Computed values

| Crystal | Case | Functional | Remark | Result |
|---|---|---|---|---|
| Ir(CH₃C(CH₂)CH₃)F₅(ad) → IrF₅(ad) + CH₃C(CH₂)CH₃(ad) on IrAl(110) (Al/Ir termination) | - | RPBE//rev-vdW-DF2 | the path may rise further; only an estimate, as no saddle converged | barrier height from the adsorbed reactant to the transition state 0.25 eV |
| freestanding Hf₀.₅Zr₀.₅O₂ membrane with (001) faces and 4 cation layers, derived from the tetragonal P42/nmc polymorph | indexed on a 3.6 × 3.6 × 5.2 Å cell, Hf and Zr in alternate planes, with 2 × (O replaced by 2 F) on each face per 26 Å² cell | r2SCAN+rVV10 | not checked against measurements; the film left that phase as it relaxed, and what it became depends on the search | CN_eff (cation layer 1 from the surface, two-face average) 7.6; CN_eff (cation layer 2 from the surface, two-face average) 6.9 |
| gas-phase dissociative ionization e⁻ + ZnMe(vinyl) → ZnMe⁺ + C2H3 + 2 e⁻ | - | B2GP-PLYP-D3(BJ)//ωB97X-D3(BJ) | not checked against measurements | minimum energy thermochemically required for the reaction at 0 K 10.70 eV |
| cluster of 4 Bi atoms on Cu(100) | lowest form found, unreacted with the surface | RPBE | the same calculation in r2SCAN+rVV10 missed its lab check | per-atom dissociation energy of the supported cluster into isolated adatoms 0.14 eV; detachment energy of one atom to an isolated adatom 0.31 eV; per-atom atomization energy of the supported cluster, to free atoms and the bare surface 2.81 eV; energy to split into supported clusters of 2 and 2 atoms 0.13 eV |
| amorphous In-Ga-Zn oxide (In:Ga:Zn = 2:2:1) | O atom (neighbours Ga at 1.81 Å (which has 4 O), Zn at 1.91 Å (4 O), In at 2.11 Å (6 O)), defect-free, quenched sample 3, 1 eV broadening, energy scale calibrated to ZnO's measured peak | r2SCAN with a full core hole | not checked against measurements; a learned potential made the glass | O K-edge XANES peak height (absolute cross section, peak 1 of 3) 1.02 Mb; σ_peak (O K-edge, 2nd of 3 peaks) 0.82 Mb; O K-edge XANES peak cross-section (peak 3 of 3) 0.59 Mb |
| Ge(111):H | band of the antisymmetric As-H stretch of AsH2 bonded to Ge (one mode per cell) at the reacting site after the step AsH3(g) + H* → AsH2* + H2(g) (at a surface Ge atom), 1.2 nm² cell | r2SCAN+rVV10 | not checked against measurements; this method's intensities are noisy on Si and Ge, and weak ones by twofold or more; the product may have lower forms | IR intensity per cell with the field normal to the surface 0.1 km/mol |
| step Si(OH)(NH₂)₂(N(SiH₃)₂) + H₂O → Si(OH)₂(NH₂)₂ + SiH₃(NHSiH₃) in aqueous medium | undissociated molecules at 1 mol/L in pure water, no explicit solvent | ωB97M-V/SMD//B3LYP-D4 | checked against only a few measurements | change in Gibbs energy on reaction at 25 °C -39.5 kJ mol⁻¹; ΔE_rxn (electronic) -18.7 kJ mol⁻¹ |
| Ru(0001), with a full layer of H in fcc hollows | surface Ru atom (bonded to 2 H and 9 Ru; level with the adsorbate-free surface's top heavy atom; one of 3 alike) beside reacted HfCp(NMe2)3 (turned into C11H24HfN3 (with H from the slab, with no bond to the surface)), coverage 0.99 per nm² | RPBE ΔSCF on r2SCAN+rVV10 geometries | its lab check passed, but had no case like this; other products may be lower | Ru 3d5/2 binding energy (referenced to the Fermi level, calibrated to one measured line) 279.73 eV; ΔBE(Ru 3d5/2) vs. the substrate peak -0.27 eV |